Simulation summary

crystal & system & functional & d_min(H_ads···H_surf), nonbonded [Å] & largest-magnitude change in Ti-N bond length on adsorption (signed) [Å] \\
\hline
Ti(NMe2)4 adsorbed on Si(111), with one CH3 on each top Si atom & coverage 0.87 × 10¹⁴ cm⁻², molecular state & r2SCAN+rVV10 & 2.26 & -0.014 \\